[r²SCAN and r²SCAN+rVV10] hexagonal CdCl3Cs: low-frequency dielectric constant = 8.5
[DFT-r2SCAN] trigonal Ga3O14SbSi2Sr3 [P321]: vibrational contribution to the free energy at 50 K = 74 meV per atom, vibrational contribution to the free energy at 100 K = 73 meV per atom, vibrational contribution to the free energy at 200 K = 63 meV per atom, vibrational contribution to the free energy at 298 K = 47 meV per atom, vibrational contribution to the free energy at 600 K = -38 meV per atom, vibrational contribution to the free energy at 1000 K = -205 meV per atom
[DFT-r2SCAN] triclinic Ag2F5 [P-1], at a temperature of 300 K: upper cut-off frequency enclosing 50% of the integrated spectral thermal conductivity κ(ω) for 100 nm grains = 45 1/cm, upper cut-off frequency enclosing 90% of the integrated spectral thermal conductivity κ(ω) for 100 nm grains = 448 1/cm
[r²SCAN+rVV10] orthorhombic Cl7Dy2Rb [Pnma], at a temperature of 300 K: median heat-carrier speed in the most thermally conductive direction = 1.4 km/s, median phonon lifetime (heat-carrying modes, κ_max direction) = 2.9 ps